{"compound": "ZnAl4As4S", "space_group": "R3m", "method": "HSE", "theoretical band gap [eV]": 2.14}
{"compound": "TiCrRu4Ir2", "space_group": "Cmmm", "method": "r²SCAN", "V/N [Å³/atom]": 13.7}
{"compound": "Cu2GeS2Te", "space_group": "Imm2", "method": "HSE12s", "theoretical lowest direct band-gap energy E_dir [eV]": 1.449}
{"compound": "LaYCu2O2Te2", "space_group": "P4mm", "method": "B1WC", "V/N [Å³/atom]": 18.9}
{"compound": "rubidium ruthenium oxide Rb4RuO4", "space_group": "C2/m", "method": "LDA", "remark": "doubtful: it includes the strain energy of another functional's geometry", "formation energy from the elements [eV atom⁻¹]": -1.46}
{"compound": "eta-AuSn4", "space_group": "Ccce", "system": "biaxial ε_∥ = -1.6%, (010) plane", "method": "LDA", "theoretical band gap [eV]": 0.00}
{"compound": "MgSe2", "space_group": "R-3m", "system": "+3.6% biaxial strain in the (0001) plane", "method": "GGA-PBEsol", "remark": "without LO-TO splitting", "top zone-centre optical mode [1/cm]": 271}
{"compound": "rosiaite-type calcium metaantimonate", "system": "biaxial ε_∥ = -4.5%, (0001) plane", "method": "rev-vdW-DF2", "m_e* [m_e]": 0.42}
{"compound": "B4NP2As", "space_group": "Pm", "method": "HSE", "theoretical lowest direct band-gap energy E_dir [eV]": 1.013, "hole conductivity effective mass (directional harmonic mean) [m_e]": 0.310}
{"compound": "Cu3Sn", "space_group": "I4/mmm", "measured": "Cu3Sn (phase not stated): formation enthalpy = -30.1 kJ/mol", "method": "HSE", "formation energy from the elements [eV atom⁻¹]": -0.02}
{"compound": "ErAuCu4", "space_group": "F-43m", "system": "+1.2% biaxial strain in the (001) plane", "method": "GGA-PBEsol", "V/N [Å³/atom]": 14.5}
{"compound": "SrZnO2 (strontium zincate)", "space_group": "Cmcm", "method": "GGA-PBEsol", "m_e* [m_e]": 0.31}
{"compound": "Nb4SnC2P", "space_group": "P-6m2", "system": "in the Nb4GaC2P lattice", "method": "r²SCAN", "room-temperature resistivity [micro-ohm cm]": 23.6}
{"compound": "intermetallic Mn4Fe", "space_group": "I4/m", "system": "under 6 GPa", "method": "PBEsol+DMFT", "largest long-lived d-shell local moment in the paramagnetic state [μB]": 1.439, "largest instantaneous d-electron local moment [μB]": 2.225}
{"compound": "intermetallic Ca2AuAl7", "space_group": "P-4m2", "method": "SCAN", "V/N [Å³/atom]": 20.2}
{"compound": "AgScSnO4", "space_group": "I-4", "method": "HSE", "V/N [Å³/atom]": 18.3}
{"compound": "ordered PbGe0.25Sn0.75", "space_group": "Amm2", "system": "biaxial ε_∥ = -2.4%, (010) plane", "method": "PET-MAD-S 1.6 (machine-learned potential)", "remark": "without LO-TO splitting", "top zone-centre optical mode [1/cm]": 203}
{"compound": "Hg5SSeTe3", "space_group": "R3m", "system": "under uniaxial strain of -2% in the [0001] direction", "method": "SevenNet-l3i5 (machine-learned potential)", "V/N [Å³/atom]": 33.5}
{"compound": "Nb (niobium metal)", "system": "+2% (001) biaxial strain, out-of-plane dimension fixed", "method": "LDA", "electronic DOS in a window of about ±0.2 eV centered on the Fermi energy [states/eV per atom]": 1.575, "average Fermi velocity [10⁵ m/s]": 5.425, "strain-induced change in total energy [meV/atom]": 17.54, "average in-plane stress (tensile positive) [GPa]": 7.704}
{"compound": "TiNbN2", "space_group": "Pmma", "method": "HSE", "theoretical band gap [eV]": 0.00}
{"compound": "TiZrSSe3", "space_group": "P3m1", "method": "GGA-PBEsol", "electronic DOS in a window of about ±0.2 eV centered on the Fermi energy [states/eV per atom]": 0.462}
{"compound": "intermetallic HfNbCr4", "space_group": "F-43m", "method": "GGA-PBEsol", "ν (Hill average)": 0.339, "v_L (polycrystal) [km/s]": 5.931, "S-wave velocity of the polycrystalline material [km/s]": 2.931, "Debye temperature from elastic wave velocities [K]": 407.4}
{"compound": "sodium copper silver chloride Na2CuAg3Cl6", "space_group": "C2", "system": "biaxial ε_∥ = -1.2%, (100) plane", "method": "GGA-PBEsol", "remark": "doubtful", "average ε_∞": 3.577, "zero-frequency electronic refractive index (directional average)": 1.891}
{"compound": "intermetallic RuCoAl", "space_group": "Cmcm", "method": "GGA-PBEsol", "frequency of the lowest Γ-point optical mode (negative values denote imaginary frequencies) [1/cm]": -29.30}